| Crystal | Space group | Theory | Result |
|---|---|---|---|
| VBrCl2 | P-1 | DFT-HSE06 | calculated electronic band gap 2.8 eV |
| orthorhombic Mo2La2O7 | Pnnm | r2SCAN+U | electron effective mass m_n* (density of states) 5.5 m_0; effective density of states at the conduction band edge at 300 K 3.2e+20 cm⁻³; energy of the next same-spin conduction band above the lowest conduction band 0.00 eV; hole mass 5.4 m_0; hole density-of-states effective mass 12 m_0; hole effective density of states (Nv) at 300 K 9.9e+20 cm⁻³ |